We ran DFT-HSE06 on an adatom of Ni on free-standing monolayer 2H-MoS2 and found that its thermodynamically stable charge state with the Fermi level at mid-gap is 0.00 e, its upper limit of the stable charge-state range is 1 e and its most negative thermodynamically stable charge is 0.00 e.